crystal; symmetry; system; method; density of states within about 0.2 eV of the Fermi energy [states/eV per atom]; mean Fermi speed [10⁵ m/s]
TiCuAl2; P4/mmm; on the lattice of TiPtAl2; LDA; 0.562; 4.000